{"formula": "L12 HfPt3", "case": "neutral platinum vacancy defect", "xc": "r²SCAN with the RPA's correction", "V_Pt formation energy (RPA-corrected) [eV]": 2.52}
{"formula": "CoPt7", "sg": "Fm-3m, cubic", "case": "neutral platinum vacancy defect", "xc": "r²SCAN with the RPA's correction", "V_Pt formation energy (RPA-corrected) [eV]": 1.10}
{"formula": "HoPt7", "sg": "Fm-3m, cubic", "case": "neutral platinum vacancy defect", "xc": "r²SCAN with the RPA's correction", "V_Pt formation energy (RPA-corrected) [eV]": 1.27}
{"formula": "PtPb", "sg": "P63/mmc, hexagonal", "case": "neutral platinum vacancy defect", "xc": "r²SCAN with the RPA's correction", "V_Pt formation energy (RPA-corrected) [eV]": 0.97}
{"formula": "Li3Pt", "sg": "Fm-3m", "case": "neutral Pt vacancy", "xc": "r²SCAN with the RPA's correction", "V_Pt formation energy (RPA-corrected) [eV]": 1.61}